DFT results

Ti6Fe16Ir7 (space group Fm-3m) was studied in PBE, where its lattice constant a equals 11.74 Å.